silicon monophosphide, neutral P vacancy (V_P) in a sheet, 64-site supercell, μ_P at the P-rich limit by PET-OMAD-S (machine-learned potential) -> formation energy 2.14 eV
Al₂SrTe₄ (space group Cccm), neutral Al on the Te site (Al_Te) (site 2 of 2), 28-atom simulation cell, with respect to the elemental phases by DFT-PBEsol (remark: doubtful) -> formation energy 3.63 eV
Al₃As₃In₄P₄ (space group P1), neutral As vacancy (V_As) (next to 3 Al and 1 In), 28-atom simulation cell, with respect to the elemental phases by DFT-PBEsol -> formation energy 3.59 eV
BaSrNCl (space group R3m), neutral Ba vacancy, 28-atom cell, from the pure elements by DFT-HSE06 -> formation energy 3.79 eV
Cd₆MgSe₆Te (space group R3m), neutral Cd vacancy (V_Cd) (site 4 of 6), 42-atom simulation cell, with respect to the elemental phases by PET-MAD-S 1.6+D3(BJ) (machine-learned potential) -> formation energy 3.42 eV
Cr₂GeMnSe₆ (space group R3), neutral Cr vacancy (V_Cr) (site 2 of 2), 30-atom simulation cell, with respect to the elemental phases by DFT-HSE06 (remark: doubtful: it includes the strain energy of another functional's geometry) -> formation energy 3.06 eV
Co₆Cu₂Nb₃Ta (space group Cm), neutral O at an interstitial site (Oᵢ), 36-atom simulation cell, with respect to the elemental phases by vdW-DF2 (remark: doubtful: it includes the strain energy of another functional's geometry) -> formation energy -1.69 eV
GaLi₂Se₄Tl (space group I4̄), neutral Ga vacancy (V_Ga), 64-atom simulation cell, with respect to the elemental phases by DFT-r2SCAN -> formation energy 4.28 eV